| compound | space group | case | method | result |
|---|---|---|---|---|
| Ba3NiS4 (barium nickel sulfide) | R-3c | - | HSE06 | calculated band gap 1.73 eV |
| HgZn3SeTe3 | Amm2 | substitutional In impurity at the Zn site (next to 1 Se and 3 Te), substituted fraction x = 1/12 | MACE-MPA-0+D3(BJ) (machine-learned potential) | substitution energy 0.51 eV |
| Ti4Rh5Al | P4/mmm | (110) surface, 8.2 Å film | BEEF-vdW | density of states within about 0.2 eV of the Fermi level 0.996 states/eV per atom |
| RbKAg2Te2 (rubidium potassium silver telluride) | P-3m1 | substitutional Co impurity at the Ag site, substituted fraction x = 1/8 | MACE-MPA-0 (machine-learned potential) | substitution energy 1.63 eV |